When orthorhombic W<sub>2</sub>Mo<sub>4</sub>RuRh in Pmmm is calculated with PET-OMAD-S (machine-learned potential), the volume per atom is 15.1 Å3/atom.
When monoclinic BaNa<sub>2</sub>SnS<sub>2</sub>Se<sub>2</sub> in C2 is calculated with DFT-LDA (remark: doubtful: it includes the strain energy of another functional's geometry), the E<sub>f</sub> is -1.19 eV atom⁻¹.
We ran DD-r2SCANH on solid hydrogen peroxide (HO) (under biaxial strain of +1.6% in the (110) plane) and found that its calculated E<sub>g</sub> (direct) is 10.58 eV.
When tetragonal TiPtAl<sub>5</sub> in P4/mmm is calculated with PBEsol+DMFT, the largest screened d-shell local moment in the paramagnetic phase is 0.240 μB, the maximum instantaneous local moment of a d shell is 1.671 μB and the quasiparticle mass enhancement is 1.128.
We ran PET-OMat-S (machine-learned potential) on tetragonal TiCo<sub>3</sub>Al<sub>2</sub> in P4/mmm and found that its E<sub>f</sub> is -0.56 eV atom⁻¹.
When PdAg3N in Pm-3m is calculated with SevenNet-l3i5 (machine-learned potential), the bulk modulus B<sub>0</sub> is 147 GPa.
We ran vdW-DF3-opt1 on trigonal Cd<sub>2</sub>Zn<sub>2</sub>SeTe<sub>3</sub> in P3m1 and found that its volume per atom is 29.5 Å3/atom.
We ran SevenNet-0 (machine-learned potential) on rhombohedral ordered GaAs<sub>0.8</sub>Sb<sub>0.2</sub> in R3m and found that its G<sub>Hill</sub> is 21.46 GPa, its VRH-averaged elastic modulus E is 56.55 GPa, its elastic stiffness c11 is 84.42 GPa, its elastic stiffness c12 is 37.12 GPa, its elastic stiffness c13 is 33.29 GPa and its elastic stiffness c33 is 87.96 GPa.
When cubic MgPtAgIn in F-43m is calculated with SG4, the E<sub>f</sub> is -0.44 eV atom⁻¹.
When trigonal Lu<sub>2</sub>PdAl<sub>6</sub> in P-3m1 is calculated with optB88-vdW (remark: doubtful: the cell isn't fully relaxed), the volume per atom is 18.5 Å3/atom.
We ran r2SCAN meta-GGA on hexagonal ZrWN<sub>2</sub> in P-6m2 and found that its E<sub>f</sub> is -0.86 eV atom⁻¹.
When Cd2PbS2Te in I-4m2 is calculated with AK13, the average ε<sub>∞</sub> is 5.469 and the static refractive index n(0) averaged over directions is 2.339.